| Crystal | System | Theory | Remark | Emission width at 0 K (electron capture at charge +1) [eV] | Emission width at 0 K (hole capture at charge 0) [eV] |
|---|---|---|---|---|---|
| 4H-SiC | nearest-neighbor v$_\text{Si}$–P$_\text{Si}$ pair, on the hexagonal site of Si and the quasi-cubic site of Si, net spin 2 μB at charge +1 and 3 μB at charge 0, in a metastable form at charge +1 | HISS | the same atoms are lower as another defect; may be a broken-symmetry spin state; the spin is unsure; such values missed their lab check | 0.33 | 0.40 |